{"formula": "short-circuited metal-insulator-metal stack (metal: W(110), insulator: wurtzite Al0.67Sc0.33N(0001))", "case": "8 cation planes thick, ordered alloy with zigzag chains of the rarer cation, bcc W strained to fit the film, abrupt single-domain model, polarized from bottom to top, with one N moved from the film's outermost layer into the electrode at the bottom interface, one per 83 Å², neutral cell, planes counted from the interface that the polarization points away from", "xc": "r2SCAN+rVV10", "remark": "not checked against measurements", "mean net Bader charge on the cations of cation layer 7 [e]": 2.22, "mean net Bader charge on the cations of cation layer 8 [e]": 2.08}
{"formula": "short-circuited TiN(111)/Hf0.5Zr0.5O2(001)/TiN(111) capacitor with a polar Pca2_1 film and Ti-terminated electrodes", "case": "8 cation planes thick, ordered alloy, rock-salt TiN strained to fit the film, single domain, polarization counted from cubic fluorite, with Si in place of all the outermost cations at its top interface, polarized toward the top interface, planes counted from the interface that the polarization points away from", "xc": "r2SCAN+rVV10", "remark": "not checked against measurements; an interface reacted", "mean net Bader charge on the cations of cation layer 7 [e]": 2.65, "mean net Bader charge on the cations of cation layer 8 [e]": 1.65}